Calculated properties

SevenNet-l3i5 (machine-learned potential) gives PtPd₃Ni₄ [I4/mmm, #139] (+3% (001) biaxial strain) an energy relative to the unstrained structure of 9.807 meV atom⁻¹ and an average in-plane stress (σxx + σyy)/2 (tensile > 0) of 3.484 GPa. rev-vdW-DF2 gives AsS₂ [C2/m, #12] a volume of 20.7 Å³ per atom. DFT-PBEsol predicts that Sr2CoSbO6 [I4/m] (remark: not the ground state; without LO-TO splitting) has a highest phonon wavenumber at q = 0 (without LO–TO splitting) of 591 cm^-1. DFT-r2SCAN predicts that ordered TiSi₀.₅Ge₀.₅ [C2/m, #12] (+0.5% (100) biaxial strain) has a volume of 15.3 Å³ per atom.